DFT results

formula	space group	case	theory	result
intermetallic MgPd4Zn3	P4/mmm, tetragonal	Pb-for-Mg substitution (PbMg), 12.5% Pb substitution	DFT-r2SCAN	cell parameter a 4.128 angstrom; cell length c 6.782 angstrom; mean dopant-site bond length (CN = 12) 2.839 angstrom; ΔV/V (per-atom volumes) 1.084 %
intermetallic WMoRu5Co	Amm2, orthorhombic	Pd-for-Co substitution (PdCo), 1/4 substitution	DFT-r2SCAN	cell parameter a 4.301 angstrom; b-axis length 5.435 angstrom; cell length c 9.389 angstrom; mean dopant-site bond length (CN = 12) 2.717 angstrom; ΔV/V (per-atom volumes) 0.900 %
intermetallic Co5Ag3	P2/m, monoclinic	-	DFT-PBEsol	cell parameter a 4.577 angstrom; b-axis length 2.631 angstrom; cell length c 8.600 angstrom
HfTiGe2O8	Imm2, orthorhombic	-	DFT-HSE06	cell parameter a 6.382 angstrom; b-axis length 6.485 angstrom; cell length c 5.999 angstrom; calculated density 6.682 g/cm3; average nearest-neighbour interatomic distance 1.899 angstrom; mean bond length at the Ti site for 6-fold coordination 1.960 angstrom
SrAl4O7 (strontium aluminum oxide)	C2/c, monoclinic	Se-for-O substitution (SeO) (site 4 of 4), 1/14 substitution	DFT-HSE06	cell parameter a 13.45 angstrom; b-axis length 9.125 angstrom; cell length c 5.642 angstrom; mean dopant-site bond length (CN = 3) 2.370 angstrom; ΔV/V (per-atom volumes) 5.125 %
Ta7WC4 (tantalum tungsten carbide)	Pm, monoclinic	-	DFT-r2SCAN	cell parameter a 5.374 angstrom; b-axis length 3.104 angstrom; cell length c 9.792 angstrom
intermetallic YZn2Al2	I4/mmm, tetragonal	-	DFT-r2SCAN	cell parameter a 4.077 angstrom; cell length c 10.92 angstrom
intermetallic LaCu2	-	(110)-oriented film, with a thickness of about 13 Å	DFT-PBEsol	cell parameter a 5.623 angstrom; b-axis length 15.26 angstrom; average nearest-neighbour interatomic distance 2.592 angstrom; out-of-plane distance between the outermost atoms 10.93 angstrom
Cu2CdSiS4	Pmn21	Gd substituting for Cd, 1 in 4	DFT-PBEsol	cell parameter a 7.760 angstrom; b-axis length 6.331 angstrom; cell length c 6.143 angstrom; mean dopant-site bond length (CN = 4) 2.710 angstrom; ΔV/V (per-atom volumes) 1.122 %
Zr3Sb4 (zirconium antimonide)	I4/mmm, tetragonal	Sc-for-Zr substitution (ScZr) (14-fold site), 1/15 substitution	DFT-r2SCAN	cell parameter a 3.860 angstrom; cell length c 22.58 angstrom; mean dopant-site bond length (CN = 14) 3.407 angstrom; ΔV/V (per-atom volumes) 0.814 %
AuCu2Sn3	R-3	-	DFT-r2SCAN	cell parameter a 7.307 angstrom; cell length c 15.59 angstrom; calculated density 9.399 g/cm3; average nearest-neighbour interatomic distance 2.612 angstrom; closest atom–atom distance 2.544 angstrom
Mn2Sn3O8	C2/m	-	DFT-HSE06	cell parameter a 10.35 angstrom; b-axis length 6.201 angstrom; cell length c 5.374 angstrom; calculated density 5.855 g/cm3; average nearest-neighbour interatomic distance 2.052 angstrom; cell angle beta (conventional cell) 102.2 degrees
intermetallic RuIrCuAl	P4mm, tetragonal	-	DFT-r2SCAN	cell parameter a 2.875 angstrom; cell length c 6.334 angstrom; calculated density 12.17 g/cm3; average nearest-neighbour interatomic distance 2.528 angstrom; closest atom–atom distance 2.475 angstrom
PtNiSb4 (platinum nickel antimonide)	P2/m, monoclinic	-	DFT-r2SCAN	cell parameter a 5.308 angstrom; b-axis length 3.973 angstrom; cell length c 6.410 angstrom
intermetallic BaAg2Al2	P4/nmm, tetragonal	-	DFT-r2SCAN	cell parameter a 4.609 angstrom; cell length c 11.20 angstrom; calculated density 5.684 g/cm3; average nearest-neighbour interatomic distance 2.850 angstrom; closest atom–atom distance 2.651 angstrom
Si4C	I41/amd, tetragonal	-	DFT-r2SCAN	cell parameter a 3.522 angstrom; cell length c 25.42 angstrom
intermetallic WPt3Ni	C2/c, monoclinic	-	DFT-r2SCAN	cell parameter a 4.703 angstrom; b-axis length 13.81 angstrom; cell length c 4.688 angstrom; calculated density 19.13 g/cm3; average nearest-neighbour interatomic distance 2.686 angstrom; cell angle beta (conventional cell) 109.2 degrees
LiCaSb (lithium calcium antimonide)	Pnma, orthorhombic	Mg-for-Li substitution (MgLi), 1/8 substitution	DFT-r2SCAN	cell parameter a 7.626 angstrom; b-axis length 4.657 angstrom; cell length c 8.412 angstrom; mean dopant-site bond length (CN = 4) 2.876 angstrom; ΔV/V (per-atom volumes) 0.981 %
wolframite-type ScTaO4	-	Re-for-Ta substitution (ReTa), 1/4 substitution	DFT-HSE06	cell parameter a 4.786 angstrom; b-axis length 5.659 angstrom; cell length c 5.134 angstrom; mean dopant-site bond length (CN = 6) 1.968 angstrom; ΔV/V (per-atom volumes) -0.320 %
intermetallic AgAl	P4/nmm, tetragonal	-	DFT-r2SCAN	cell parameter a 2.856 angstrom; cell length c 16.23 angstrom; calculated density 6.768 g/cm3; average nearest-neighbour interatomic distance 2.817 angstrom; closest atom–atom distance 2.798 angstrom
MgNiSi3	C2/m	Al substituting for Ni, 1 in 10	DFT-PBEsol	cell parameter a 3.756 angstrom; b-axis length 21.46 angstrom; cell length c 3.810 angstrom; mean dopant-site bond length (CN = 5) 2.411 angstrom; ΔV/V (per-atom volumes) 1.219 %
SbTeBr	C2/m, monoclinic	Bi-for-Te substitution (BiTe), 1/12 substitution	r²SCAN+D3(BJ)	cell parameter a 15.01 angstrom; b-axis length 4.170 angstrom; cell length c 7.215 angstrom; mean dopant-site bond length (CN = 3) 2.992 angstrom; ΔV/V (per-atom volumes) -0.275 %
intermetallic AuInBi	P3m1, trigonal	-	DFT-r2SCAN	cell parameter a 4.702 angstrom; cell length c 12.41 angstrom
Al7PSb6	I-4m2, tetragonal	B-for-Al substitution (BAl) (site 1 of 4), 1/14 substitution	DFT-r2SCAN	cell parameter a 4.255 angstrom; cell length c 41.99 angstrom; mean dopant-site bond length (CN = 4) 2.351 angstrom; ΔV/V (per-atom volumes) -3.143 %
ZnO2 (zinc oxide)	Pa-3, cubic	Mg-for-Zn substitution (MgZn), 6.25% Mg substitution	DFT-HSE06	cell parameter a 4.882 angstrom; mean dopant-site bond length (CN = 6) 2.088 angstrom; ΔV/V (per-atom volumes) -0.186 %
VSiC2	P3m1	-	DFT-r2SCAN	cell parameter a 3.112 angstrom; cell length c 15.60 angstrom
CaYS2 (calcium yttrium sulfide)	R-3m, rhombohedral	-	DFT-r2SCAN	cell parameter a 3.933 angstrom; cell length c 19.59 angstrom
gamma-TeO2	P212121	P substituting for O (next to 1 Te), 12.5% P	DFT-r2SCAN	cell parameter a 4.495 angstrom; b-axis length 4.990 angstrom; cell length c 9.380 angstrom; average distance from the dopant site to its nearest neighbor 2.482 angstrom; ΔV/V (per-atom volumes) 10.21 %
intermetallic CuSnBi	F-43m, cubic	In-for-Sn substitution (InSn), 1/8 substitution	DFT-r2SCAN	cell parameter a 6.618 angstrom; mean dopant-site bond length (CN = 4) 2.866 angstrom; ΔV/V (per-atom volumes) -0.438 %
K2ZnO2	Ibam	Rb substituting for K, 1 in 12	DFT-r2SCAN	cell parameter a 5.974 angstrom; b-axis length 10.49 angstrom; cell length c 5.384 angstrom; mean dopant-site bond length (CN = 10) 3.039 angstrom; ΔV/V (per-atom volumes) 1.046 %
CsSc3Cu2Te6 (cesium scandium copper telluride)	C2/m, monoclinic	-	DFT-r2SCAN	cell parameter a 17.94 angstrom; b-axis length 4.176 angstrom; cell length c 10.37 angstrom
intermetallic WIrRh2	Amm2, orthorhombic	Mo-for-W substitution (MoW) (site 2 of 2), 1/8 substitution	DFT-r2SCAN	cell parameter a 4.361 angstrom; b-axis length 5.484 angstrom; cell length c 9.478 angstrom; mean dopant-site bond length (CN = 12) 2.716 angstrom; ΔV/V (per-atom volumes) -0.038 %